Computed values

| formula | symmetry | system | theory | density of states within about 0.2 eV of the Fermi level [states/eV per atom] |
|---|---|---|---|---|
| Nb2CuCS2 | P3m1 | -0.5% biaxial strain parallel to (11-20) | LDA | 0.276 |